{"formula": "Si3N4(0001) (β phase, NH2: 6.0 nm⁻², NH: 6.0 nm⁻²)", "case": "Sb atom (in C4H12N2Sb; bonded to 2 N, and to N of the surface) of the adsorbed product of the step N-H* + Sb(NMe2)3 → N-Sb(NMe2)2* + HNMe2, adsorbate coverage of 0.67 per nm²", "xc": "r²SCAN ΔSCF on r²SCAN+rVV10 geometries", "remark": "not checked against measurements; the product may have lower forms; less sure, as electrons probably drifted into a level that the hole pulls down", "core-level Sb 3d5/2 binding-energy shift (relative to Sb bonded to 3 N in gaseous Sb(NMe2)3) [eV]": -1.16, "final-state (screening) part of the Sb 3d5/2 shift (relative to Sb bonded to 3 N in gaseous Sb(NMe2)3) [eV]": -0.92}